First-principles data

[rev-vdW-DF2] dissociation of adsorbed CH₃CCCCH₂ into adsorbed CH₃CC and CH₂C on the Al/Rh-terminated RhAl(110) surface bearing 4.9 AlCl per nm², 1.01 nm² cell: breaking C–C bond length in the transition state = 1.97 Å, imaginary frequency of the transition state (magnitude, rigid slab) = 337 cm-1, net adsorbate charge at the transition state from Bader analysis = -1.13 e, zero-point vibrational energy correction to the forward reaction barrier = -0.06 eV